Relaxed structures from a DFT study of cyclo[CH(SiI)CHCHCHCH] adsorbed on Si/Ti-terminated Ti5Si3(0001)

They can include metastable forms and reference structures, such as a clean host or a free molecule. Learned potentials proposed many of the starting structures, and made any amorphous part.

A slab (C5H5ISi37Ti54, net moment 2.4 μB), relaxed in rev-vdW-DF2 with the first 48 atoms held:
102
Lattice="12.894 0 0 -6.447 11.1665 0 0 0 25" pbc="T T F"
Si 6.447 0.807 6
Si 2.525 1.458 6
Si 10.369 1.458 6
Ti 0 1.858 6
Ti 4.838 2.793 6
Ti 8.056 2.793 6
Si 0 4.529 6
Si 3.922 5.18 6
Si 8.972 5.18 6
Ti 6.447 5.58 6
Ti -1.609 6.515 6
Ti 1.609 6.515 6
Si 6.447 8.251 6
Si -2.525 8.902 6
Si 2.525 8.902 6
Ti 0 9.303 6
Ti -4.838 10.237 6
Ti 4.838 10.237 6
Ti 4.298 0 7.276
Ti 8.596 0 7.276
Ti -2.149 3.722 7.276
Ti 2.149 3.722 7.276
Ti -4.298 7.444 7.276
Ti 4.298 7.444 7.276
Ti 1.609 0.929 8.552
Ti 11.285 0.929 8.552
Ti 6.447 1.864 8.552
Si 3.922 2.264 8.552
Si 8.972 2.264 8.552
Si 0 2.915 8.552
Ti 4.838 4.651 8.552
Ti 8.056 4.651 8.552
Ti 0 5.586 8.552
Si -2.525 5.987 8.552
Si 2.525 5.987 8.552
Si 6.447 6.637 8.552
Ti -1.609 8.373 8.552
Ti 1.609 8.373 8.552
Ti 6.447 9.308 8.552
Si -3.922 9.709 8.552
Si 3.922 9.709 8.552
Si 0 10.36 8.552
Ti 4.298 0 9.829
Ti 8.596 0 9.829
Ti -2.149 3.722 9.829
Ti 2.149 3.722 9.829
Ti -4.298 7.444 9.829
Ti 4.298 7.444 9.829
Ti 0.016 1.832 11.024
Ti 6.451 5.538 11.046
Ti 4.894 10.273 10.987
Si 6.452 0.772 11.108
Si 10.338 1.493 11.129
Ti 4.879 2.795 11.057
Ti 8.024 2.81 11.059
Si 0.006 4.489 11.112
Si 3.914 5.165 11.057
Si 8.991 5.189 11.101
Ti -1.586 6.525 11.083
Ti 1.59 6.535 11.12
Si -2.557 8.92 11.101
Ti 0.003 9.259 11.076
Ti -4.868 10.255 11.059
Si 2.574 1.481 11.169
Si 6.452 8.191 11.196
Si 2.573 8.924 11.163
Ti 8.595 0.042 12.501
Ti -2.165 3.763 12.533
Ti 2.193 3.794 12.533
Ti 4.248 7.288 12.506
Ti -4.248 7.407 12.534
Ti -2.098 11.146 12.535
Si 3.992 9.614 13.299
Ti 1.499 0.852 13.533
Ti 11.388 0.865 13.549
Si 0.024 2.951 13.522
Ti 4.851 4.631 13.494
Ti 8.078 4.665 13.538
Ti 0.001 5.607 13.478
Si 6.457 6.678 13.54
Ti -1.558 8.35 13.459
Ti 6.45 1.828 13.551
Si 3.877 2.23 13.564
Si 8.996 2.283 13.57
Ti 1.696 8.386 13.644
Ti 6.481 9.396 13.639
Si -3.879 9.689 13.581
Si -2.486 6.002 13.73
Si 0.022 10.31 13.675
Si 2.485 5.984 13.812
Si 2.618 10.404 15.011
C 12.846 0.059 15.277
H 0.886 0.62 15.568
C 11.562 0.727 15.68
I 6.433 3.73 15.699
C 6.295 9.857 15.874
H 7.135 9.159 15.988
H 11.601 1.725 16.125
C 4.212 10.865 16.284
C 5.03 9.643 16.371
H 4.675 8.697 16.783
H 3.698 11.137 17.218

A slab (C5H5ISi37Ti54, net moment 2.4 μB), relaxed in rev-vdW-DF2 with the first 48 atoms held:
102
Lattice="12.894 0 0 -6.447 11.1665 0 0 0 25" pbc="T T F"
Si 6.447 0.807 6
Si 2.525 1.458 6
Si 10.369 1.458 6
Ti 0 1.858 6
Ti 4.838 2.793 6
Ti 8.056 2.793 6
Si 0 4.529 6
Si 3.922 5.18 6
Si 8.972 5.18 6
Ti 6.447 5.58 6
Ti -1.609 6.515 6
Ti 1.609 6.515 6
Si 6.447 8.251 6
Si -2.525 8.902 6
Si 2.525 8.902 6
Ti 0 9.303 6
Ti -4.838 10.237 6
Ti 4.838 10.237 6
Ti 4.298 0 7.276
Ti 8.596 0 7.276
Ti -2.149 3.722 7.276
Ti 2.149 3.722 7.276
Ti -4.298 7.444 7.276
Ti 4.298 7.444 7.276
Ti 1.609 0.929 8.552
Ti 11.285 0.929 8.552
Ti 6.447 1.864 8.552
Si 3.922 2.264 8.552
Si 8.972 2.264 8.552
Si 0 2.915 8.552
Ti 4.838 4.651 8.552
Ti 8.056 4.651 8.552
Ti 0 5.586 8.552
Si -2.525 5.987 8.552
Si 2.525 5.987 8.552
Si 6.447 6.637 8.552
Ti -1.609 8.373 8.552
Ti 1.609 8.373 8.552
Ti 6.447 9.308 8.552
Si -3.922 9.709 8.552
Si 3.922 9.709 8.552
Si 0 10.36 8.552
Ti 4.298 0 9.829
Ti 8.596 0 9.829
Ti -2.149 3.722 9.829
Ti 2.149 3.722 9.829
Ti -4.298 7.444 9.829
Ti 4.298 7.444 9.829
Ti 0.02 1.813 11.019
Ti 4.895 10.255 11.038
Si 6.419 0.781 11.124
Si 2.573 1.494 11.105
Ti 4.874 2.83 11.074
Ti 8.044 2.78 11.114
Si -0.012 4.472 11.14
Si 3.898 5.208 11.089
Si 8.976 5.182 11.105
Ti 6.442 5.543 11.058
Ti -1.603 6.513 11.085
Ti 1.567 6.537 11.102
Si 6.456 8.197 11.123
Si -2.546 8.915 11.087
Si 2.574 8.917 11.121
Ti 0.017 9.27 11.097
Ti -4.85 10.251 11.053
Si 10.363 1.474 11.201
Ti 2.107 11.156 12.383
Ti 4.266 0.004 12.518
Ti 2.172 3.805 12.53
Ti -4.259 7.433 12.537
Ti 4.282 7.423 12.539
Ti 10.664 3.757 12.551
Ti 1.534 0.924 13.441
Si -0.017 3.014 13.41
Si 3.91 9.743 13.44
Ti 8.042 4.629 13.527
Ti 4.786 4.694 13.521
Ti -0.009 5.676 13.457
Ti -1.607 8.324 13.454
Ti 6.443 9.367 13.478
Ti 6.397 1.833 13.578
Si 8.978 2.197 13.648
Si 3.855 2.259 13.582
Si 6.458 6.689 13.563
Ti 1.644 8.497 13.577
Si -3.942 9.721 13.636
Si -0.1 10.346 13.64
Si -2.516 5.991 13.737
Si 2.473 6.065 13.741
Ti 11.466 0.902 13.966
Si 8.085 0.108 14.958
C 0.26 0.899 15.599
H 1.358 1.05 15.619
C 6.072 10.776 15.623
I 6.377 3.798 15.699
H 6.632 9.822 15.655
C -0.704 1.864 16.044
C 4.731 10.968 16.084
H -0.521 2.926 16.18
C 10.985 1.183 16.327
H 4.006 10.179 16.263
H 10.064 1.641 16.682

A slab (C5H5ISi37Ti54, net moment 2.4 μB), relaxed in rev-vdW-DF2 with the first 48 atoms held:
102
Lattice="12.894 0 0 -6.447 11.1665 0 0 0 25" pbc="T T F"
Si 6.447 0.807 6
Si 2.525 1.458 6
Si 10.369 1.458 6
Ti 0 1.858 6
Ti 4.838 2.793 6
Ti 8.056 2.793 6
Si 0 4.529 6
Si 3.922 5.18 6
Si 8.972 5.18 6
Ti 6.447 5.58 6
Ti -1.609 6.515 6
Ti 1.609 6.515 6
Si 6.447 8.251 6
Si -2.525 8.902 6
Si 2.525 8.902 6
Ti 0 9.303 6
Ti -4.838 10.237 6
Ti 4.838 10.237 6
Ti 4.298 0 7.276
Ti 8.596 0 7.276
Ti -2.149 3.722 7.276
Ti 2.149 3.722 7.276
Ti -4.298 7.444 7.276
Ti 4.298 7.444 7.276
Ti 1.609 0.929 8.552
Ti 11.285 0.929 8.552
Ti 6.447 1.864 8.552
Si 3.922 2.264 8.552
Si 8.972 2.264 8.552
Si 0 2.915 8.552
Ti 4.838 4.651 8.552
Ti 8.056 4.651 8.552
Ti 0 5.586 8.552
Si -2.525 5.987 8.552
Si 2.525 5.987 8.552
Si 6.447 6.637 8.552
Ti -1.609 8.373 8.552
Ti 1.609 8.373 8.552
Ti 6.447 9.308 8.552
Si -3.922 9.709 8.552
Si 3.922 9.709 8.552
Si 0 10.36 8.552
Ti 4.298 0 9.829
Ti 8.596 0 9.829
Ti -2.149 3.722 9.829
Ti 2.149 3.722 9.829
Ti -4.298 7.444 9.829
Ti 4.298 7.444 9.829
Ti -4.88 10.278 11.037
Ti 4.867 10.277 11.019
Si 6.435 0.773 11.088
Si 2.568 1.493 11.123
Si 10.313 1.481 11.105
Ti -0.005 1.84 11.055
Ti 4.873 2.808 11.057
Ti 8.006 2.806 11.072
Si -0.001 4.504 11.086
Si 3.917 5.184 11.105
Si 9.008 5.169 11.124
Ti 6.465 5.577 11.114
Ti -1.59 6.546 11.098
Ti 1.607 6.522 11.084
Si -2.563 8.937 11.121
Si 2.58 8.92 11.138
Ti 0.002 9.256 11.102
Si 6.437 8.239 11.201
Ti -4.268 7.413 12.385
Ti 10.759 3.693 12.519
Ti 2.138 3.762 12.537
Ti 2.065 11.143 12.53
Ti -2.121 11.163 12.539
Ti 4.309 7.358 12.552
Ti 11.324 0.869 13.441
Si 3.847 9.646 13.412
Si -3.945 9.683 13.439
Ti 1.563 0.896 13.478
Ti 6.436 1.796 13.522
Ti 4.862 4.65 13.528
Ti 0.04 5.613 13.453
Ti 1.537 8.321 13.457
Si 3.872 2.248 13.561
Si 9.01 2.208 13.579
Si 0.001 2.891 13.639
Ti 8.105 4.621 13.576
Si -2.465 5.906 13.643
Si 6.502 6.675 13.648
Ti -1.735 8.341 13.577
Si 2.516 5.992 13.736
Si -0.042 10.274 13.742
Ti 6.382 9.481 13.968
Si 8.75 6.938 14.96
H 11.35 0.685 15.615
C -5.897 11.026 15.629
C 5.562 10.96 15.596
H 1.117 0.81 15.661
I 6.415 3.622 15.699
C 5.179 9.65 16.041
C -5.42 9.759 16.093
H 4.16 9.299 16.175
C 6.356 8.923 16.33
H -4.38 9.504 16.275
H 6.398 7.895 16.683

A slab (C5H5ISi37Ti54, net moment 3.5 μB), relaxed in rev-vdW-DF2 with the first 48 atoms held:
102
Lattice="12.894 0 0 -6.447 11.1665 0 0 0 25" pbc="T T F"
Si 6.447 0.807 6
Si 2.525 1.458 6
Si 10.369 1.458 6
Ti 0 1.858 6
Ti 4.838 2.793 6
Ti 8.056 2.793 6
Si 0 4.529 6
Si 3.922 5.18 6
Si 8.972 5.18 6
Ti 6.447 5.58 6
Ti -1.609 6.515 6
Ti 1.609 6.515 6
Si 6.447 8.251 6
Si -2.525 8.902 6
Si 2.525 8.902 6
Ti 0 9.303 6
Ti -4.838 10.237 6
Ti 4.838 10.237 6
Ti 4.298 0 7.276
Ti 8.596 0 7.276
Ti -2.149 3.722 7.276
Ti 2.149 3.722 7.276
Ti -4.298 7.444 7.276
Ti 4.298 7.444 7.276
Ti 1.609 0.929 8.552
Ti 11.285 0.929 8.552
Ti 6.447 1.864 8.552
Si 3.922 2.264 8.552
Si 8.972 2.264 8.552
Si 0 2.915 8.552
Ti 4.838 4.651 8.552
Ti 8.056 4.651 8.552
Ti 0 5.586 8.552
Si -2.525 5.987 8.552
Si 2.525 5.987 8.552
Si 6.447 6.637 8.552
Ti -1.609 8.373 8.552
Ti 1.609 8.373 8.552
Ti 6.447 9.308 8.552
Si -3.922 9.709 8.552
Si 3.922 9.709 8.552
Si 0 10.36 8.552
Ti 4.298 0 9.829
Ti 8.596 0 9.829
Ti -2.149 3.722 9.829
Ti 2.149 3.722 9.829
Ti -4.298 7.444 9.829
Ti 4.298 7.444 9.829
Ti 0 1.822 11.021
Si 3.922 5.169 11.047
Si 2.554 1.475 11.141
Si 10.325 1.477 11.105
Ti 4.876 2.795 11.093
Ti 8.024 2.799 11.088
Si 0.015 4.478 11.122
Si 8.997 5.193 11.082
Ti 6.456 5.548 11.058
Ti -1.568 6.533 11.099
Ti 1.601 6.507 11.078
Si -2.577 8.923 11.117
Si 2.542 8.905 11.065
Ti -0.017 9.261 11.056
Ti 4.851 10.237 11.071
Ti -4.883 10.263 11.062
Si 6.443 0.762 11.166
Si 6.45 8.198 11.155
Ti 4.278 0.008 12.55
Ti -2.148 3.773 12.506
Ti 2.247 3.76 12.534
Ti 4.249 7.33 12.486
Ti 8.599 7.402 12.54
Ti 2.157 11.136 12.507
Ti 11.467 0.934 13.433
Ti 4.868 4.628 13.445
Ti 1.484 8.275 13.378
Si 0.054 2.996 13.502
Ti 8.01 4.641 13.456
Ti -0.009 5.618 13.479
Ti -1.65 8.369 13.505
Ti 1.502 0.881 13.554
Si 9.017 2.323 13.569
Si 6.429 6.635 13.623
Si 3.892 9.596 13.552
Si -3.944 9.683 13.604
Si -0.037 10.28 13.61
Ti 6.483 1.772 13.713
Si 3.954 2.259 13.695
Si -2.508 5.998 13.72
Ti 6.384 9.42 13.663
Si 2.481 5.996 13.767
Si 8.914 0.178 14.886
C 12.701 0.074 15.229
H 0.716 0.581 15.642
C 11.384 0.742 15.568
C 4.627 9.567 15.551
C 6.099 9.796 15.661
H 4.247 8.627 15.969
H 11.389 1.724 16.052
C 3.954 10.872 16.052
I 6.929 1.325 16.516
H 6.673 9.4 16.504
H 3.746 10.85 17.138
